Simulation summary

With r²SCAN, we obtain for CsNdS2 (P6_3/mmc, #194) (under an applied pressure of 1 GPa) a magnetic moment per atom of 0.75 Bohr magnetons per atom. Calculations on AgMnInTe3 (P1) (+3% biaxial strain in the (100) plane, other dimensions held) with r2SCANh yield a magnetic moment per atom of 0.00 Bohr magnetons per atom. Calculations on NiSnF6 (R-3, #148) (ε_[0001] = -2%, uniaxial) with r²SCAN yield a magnetic moment per atom of 0.25 Bohr magnetons per atom. With SCAN+rVV10, we obtain for ordered Zr0.5Ti0.5Zn2 (F-43m, #216) a magnetic moment per atom of 0.43 Bohr magnetons per atom. Calculations on FeCo3Mn4 (Im-3m, #229) with HSE yield a magnetic moment per atom of 2.94 Bohr magnetons per atom. With HSE, we obtain for MoVTe4 (P-6m2, #187) (ε_[1-100] = -4.5%, uniaxial) a magnetic moment per atom of 0.17 Bohr magnetons per atom. With GGA-PBEsol, we obtain for Sr2IrNiO6 (Fm-3m) a magnetic moment per atom of 0.49 Bohr magnetons per atom. With r2SCAN+SOC, we obtain for YMnSi (P4/nmm, #129) a magnetic moment per atom of 0.66 Bohr magnetons per atom. With r2SCAN+rVV10, we obtain for Mn2Co3Al (Cmmm, #65) ((100) biaxial strain, ε = +1.5%) a magnetic moment per atom of 1.35 Bohr magnetons per atom. Calculations on VPd2Cu (I4/mmm, #139) with HSE yield a magnetic moment per atom of 0.00 Bohr magnetons per atom. With rSCAN, we obtain for L21 MnFe2Ga (Fm-3m) (remark: not the ground state) a magnetic moment per atom of 1.94 Bohr magnetons per atom. With HSE, we obtain for MoW2Co (Ama2, #40) a magnetic moment per atom of 0.67 Bohr magnetons per atom. With rSCAN, we obtain for Y2CoCuC (P4/mmm) (on the lattice of Y2CoPdC) a magnetic moment per atom of 0.00 Bohr magnetons per atom. With HSE, we obtain for Nb2Rh2BiSb (P-4m2, #115) a magnetic moment per atom of 0.33 Bohr magnetons per atom. With GGA-PBEsol, we obtain for Co2Si (P-62m, #189) (in the unit cell of Pd2Si) a magnetic moment per atom of 0.67 Bohr magnetons per atom. Calculations on EuRhGa (P4/nmm) with LDA yield a magnetic moment per atom of 2.33 Bohr magnetons per atom. Calculations on CaMo2O4 (I4_1/amd, #141) (+3.6% strain along the [100] axis, no transverse cell relaxation) with LAK yield a magnetic moment per atom of 0.00 Bohr magnetons per atom. Calculations on MnGa4 (Im-3m) (at 8 GPa) with vdW-DF2 yield a magnetic moment per atom of 0.00 Bohr magnetons per atom. With r2SCAN+rVV10, we obtain for CaMnF6 (R-3, #148) (remark: doubtful: it relaxed to a cell whose proportions differ from the given one's by over 8%) a magnetic moment per atom of 0.38 Bohr magnetons per atom. Calculations on FeBe3 (P4/mmm) (+0.8% uniaxial strain along [110]) with HSE (remark: not the ground state; doubtful: it relaxed to a cell whose proportions differ from the given one's by over 8%) yield a magnetic moment per atom of 0.00 Bohr magnetons per atom. With HSE, we obtain for BaSrCrTaO6 (F-43m, #216) (under an applied pressure of 2 GPa) (remark: not the ground state) a magnetic moment per atom of 0.30 Bohr magnetons per atom. With LDA, we obtain for CoNiCu (I4mm, #107) a magnetic moment per atom of 0.69 Bohr magnetons per atom. Calculations on MnCoGa (I4mm, #107) with HSE12s yield a magnetic moment per atom of 2.04 Bohr magnetons per atom. Calculations on MgFeNi2C (P4/mmm, #123) with PBEsol+SOC yield a magnetic moment per atom of 0.03 Bohr magnetons per atom. Calculations on Rb2NiO2 (I4/mmm, #139) with BEEF-vdW yield a magnetic moment per atom of 0.40 Bohr magnetons per atom. With r2SCAN+rVV10, we obtain for α′-CoFe a magnetic moment per atom of 2.40 Bohr magnetons per atom. When it is measured, the saturation moment per atom is 2.42 μB (ordered alloy). Calculations on NiPt5Fe2 (I4/mmm, #139) ((001) biaxial strain, ε = -1.2%) with r2SCAN+rVV10 yield a magnetic moment per atom of 1.22 Bohr magnetons per atom. Calculations on FeRuRhGe (F-43m) with MS-PBEl yield a magnetic moment per atom of 1.11 Bohr magnetons per atom. With HSE, we obtain for FeNi2Ag (R-3m, #166) a magnetic moment per atom of 1.24 Bohr magnetons per atom. Calculations on Bi2CuO4 (P4/ncc, #130) with mBEEF (remark: not the ground state) yield a magnetic moment per atom of 0.14 Bohr magnetons per atom. Calculations on CsOsF6 (R-3m, #166) (sheared by +1.2% between the [1-100] and [11-20] axes) with r²SCAN yield a magnetic moment per atom of 0.38 Bohr magnetons per atom. Calculations on TiAg (Pmma) with r2SCAN+SOC yield a magnetic moment per atom of 0.66 Bohr magnetons per atom.